Calculations on O on N's site in InAlN2 (Pna21) (site 4a at 0.06 0.6 0.35) with r2SCAN with HSE06 band edges yield a (+/0) donor level above the valence band of 2.75 eV and a (+/0) donor level below the conduction band of 0.03 eV.
With r2SCAN with HSE06 band edges, we obtain for Li on Mg's site in Cu2MgSnS4 (I-42m) a (0/-) acceptor level above the valence band of 0.11 eV and a (0/-) acceptor level below the conduction band of 1.37 eV.
With r2SCAN with HSE06 band edges, we obtain for a silicon interstitial (Siᵢ) in chalcopyrite ZnSiP₂ a (2+/0) transition level above the valence band of 1.08 eV, a (2+/0) transition level below the conduction band of 0.91 eV, a (0/-) acceptor level above the valence band of 1.79 eV and a (0/-) acceptor level below the conduction band of 0.20 eV.
Calculations on Si on Al's site in AgCuAl2Te4 (I-4) (site 2b at 0 0 0.5) with HSE06 (remark: further charges may be stable) yield a (+/-) transition level above the valence band of 1.37 eV and a (+/-) transition level below the conduction band of 0.75 eV.
Calculations on a niobium dopant on a zirconium site (Nb_Zr) in Pb₃ZrTi₂O₉ (Cm, monoclinic) with HSE06 yield a (+/0) donor level above the valence band of 2.96 eV and a (+/0) donor level below the conduction band of 0.42 eV.
Calculations on a lanthanum dopant on a calcium site (La_Ca) in double perovskite Ca₂MgWO₆ with r2SCAN with HSE06 band edges (remark: further charges may be stable) yield a (+/0) donor level above the valence band of 3.95 eV and a (+/0) donor level below the conduction band of 0.90 eV.
With HSE06, we obtain for a cobalt dopant on a calcium site (Co_Ca) in scheelite-type CaSeO₄ (remark: further charges may be stable) a (3+/+) transition level above the valence band of 0.03 eV, a (3+/+) transition level below the conduction band of 5.75 eV, a (+/0) donor level above the valence band of 0.48 eV, a (+/0) donor level below the conduction band of 5.30 eV, a (0/2-) transition level above the valence band of 4.40 eV and a (0/2-) transition level below the conduction band of 1.37 eV.
Calculations on a nitrogen antisite on the silicon site (N_Si) in N-wollastonite (YSiO₂N) (C2/c, monoclinic) (site 8f at 0.22 0.46 0.12) with r2SCAN with HSE06 band edges (remark: further charges may be stable; By its imaginary polar vibration the perfect crystal would distort at 0 K, and these numbers are for the undistorted form) yield a (+/-) transition level above the valence band of 2.41 eV, a (+/-) transition level below the conduction band of 3.36 eV, a (-/3-) transition level above the valence band of 3.68 eV and a (-/3-) transition level below the conduction band of 2.09 eV.
Calculations on a magnesium antisite on the tin site (Mg_Sn) in MgSn₂O₃ (Pnma, orthorhombic) (site 4c at 0.27 0.25 0.5) with HSE06 (remark: further charges may be stable) yield a (0/2-) transition level above the valence band of 1.37 eV and a (0/2-) transition level below the conduction band of 0.26 eV.
With HSE06, we obtain for interstitial Mg in CaMg3(CO3)4 (R32) (remark: further charges may be stable) a (2+/+) double donor level above the valence band of 4.56 eV, a (2+/+) double donor level below the conduction band of 2.47 eV, a (+/0) donor level above the valence band of 4.80 eV and a (+/0) donor level below the conduction band of 2.23 eV.
With HSE06, we obtain for a vanadium dopant on a magnesium site in MgCd₃O₄ (Pmmm, orthorhombic) a (3+/2+) triple donor level above the valence band of 0.25 eV and a (3+/2+) triple donor level below the conduction band of 1.03 eV.
Calculations on a silver vacancy defect (Vac_Ag) in Ag₂Ga₂Te₃Se (C2, monoclinic) with HSE06 yield a (0/-) acceptor level above the valence band of 0.03 eV and a (0/-) acceptor level below the conduction band of 1.23 eV.
Calculations on interstitial H in spinel ZnIn2O4 (Fd-3m) with HSE06 yield a (+/0) donor level above the valence band of 2.92 eV and a (+/0) donor level below the conduction band of 0.03 eV.
Calculations on an erbium dopant on a strontium site (Er_Sr) in Ba₃Sr₄O₇ (Immm, orthorhombic) (site 4i at 0 0 0.43) with r2SCAN with HSE06 band edges (remark: 4f levels left out) yield a (+/0) donor level above the valence band of 3.85 eV and a (+/0) donor level below the conduction band of 0.00 eV.
With HSE06, we obtain for Al on Zn's site in CdZn2S3 (Cc) (site 4a at 0.0 0.42 0.0) a (+/0) donor level above the valence band of 2.79 eV and a (+/0) donor level below the conduction band of 0.03 eV.
With HSE06, we obtain for C on N's site next to Zr on Al's site in wurtzite AlN (P63mc) (remark: at or just beyond a band edge in HSE06) a (-/2-) double acceptor level above the valence band of 5.86 eV and a (-/2-) double acceptor level below the conduction band of -0.26 eV.